Computed values

formula	space group	system	method	remark	result
Fe2P-type Pt₂Ge	-	(101̄0) facet, 11.7 Å film	GGA-PBEsol	-	mean density of states in a window of roughly ±0.2 eV centred on EF 0.314 states/eV per atom
CuPt	-	(112̄0)-cut slab, about 10 Å thick ({110} on the underlying cubic axes), with Ag for the outermost Cu	RPBE	-	mean density of states in a window of roughly ±0.2 eV centred on EF 0.608 states/eV per atom
PbGeCSi	R3m	-	GGA-PBEsol	-	mean density of states in a window of roughly ±0.2 eV centred on EF 0.078 states/eV per atom
RhMn	-	(110)-cut slab, about 8 Å thick, with Re for the outermost Mn	GGA-PBEsol	-	mean density of states in a window of roughly ±0.2 eV centred on EF 1.216 states/eV per atom; spin polarization near the Fermi level 12.90 %; highest spin moment of any atom 2.907 Bohr magnetons
rhodium metal (Rh)	-	(111) facet, 4.4 Å film	rev-vdW-DF2	doubtful	mean density of states in a window of roughly ±0.2 eV centred on EF 1.897 states/eV per atom
TiSSe	P3m1	2D form, 3 layers	DFT-LDA	-	mean density of states in a window of roughly ±0.2 eV centred on EF 0.251 states/eV per atom
TaFeSe₄	Cm	-	r²SCAN+rVV10	-	mean density of states in a window of roughly ±0.2 eV centred on EF 0.244 states/eV per atom
NbZr₃C₄	R3̄m	(112̄0) facet, 8.2 Å film	DFT-LDA	-	mean density of states in a window of roughly ±0.2 eV centred on EF 0.324 states/eV per atom